DFT results

Crystal, System, Theory, Remark, Quadrupole coupling C_Q of ⁶⁷Zn [MHz], Field-gradient asymmetry η
low-density amorphous InGaZnO4 (4.75 g/cm³), "Zn atom (bonded to 4 O; 3.67 Å from the defect) at interstitial H (charge -1; as H on metal; nearest metals Ga at 1.6 Å, Ga at 2.0 Å, Ga at 2.8 Å, Zn at 3.3 Å and In at 3.4 Å)", r²SCAN, such values missed their lab check; a learned potential made the glass; usually not the lowest form at this charge, 31.5, 0.64